Simulation summary

substitutional Se on Ge site 7 (3 Ti, 1 Ge and 2 Si neighbors) in plane 1 of the amorphous Ti0.50(Si,Ge)0.50/Si0.5Ge0.5 contact (wide sample 2) was studied in r²SCAN (VASP, relaxed), where its segregation energy from the bulk equals -1.92 eV, its shift of the electron barrier equals -0.0172 eV and its volume added by the dopant equals 5.42 Å³.
In_Si at the a-Ti0.33Si0.67/Si contact (plane 2, site 1, 4 Si neighbours, sample 1) was studied in r²SCAN (VASP, relaxed), where its segregation energy from the bulk equals -0.782 eV, its shift of the electron barrier equals 0.0717 eV and its volume added by the dopant equals 2.89 Å³.
Within r²SCAN (VASP, relaxed), sample 6 of the Si0.5Ge0.5/amorphous Ti0.50(Si,Ge)0.50 junction with Si replaced by S at site 1 of plane 1 (neighbour shell of 3 Ti, 2 Ge and 1 Si) is found to have a segregation energy from the bulk of -3.14 eV, a shift of the electron barrier of -0.142 eV and a volume added by the dopant of -17.0 Å³.
As_Si at the a-Ti0.50Si0.50/Si contact (plane 2, site 1, 4 Si neighbours, sample 14) was studied in PET-MAD (a learned potential, unrelaxed), where its segregation energy from the bulk equals -0.249 eV.
Within PET-MAD (a learned potential, unrelaxed), As_Si on the film side of the a-Ti0.33(Si,Ge)0.67/Si0.5Ge0.5 interface (sample 4, site 1, coordination: 3 Ti + 3 Ge) is found to have a segregation energy from the bulk of -0.265 eV.
a substitutional gallium impurity at the a-Ti0.33(Si,Ge)0.67-on-Si0.5Ge0.5 contact (sample 3, atomic plane 1, Si site 1, first shell of 1 Ge and 3 Si) was studied in PET-MAD (a learned potential, unrelaxed), where its segregation energy from the bulk equals 0.106 eV.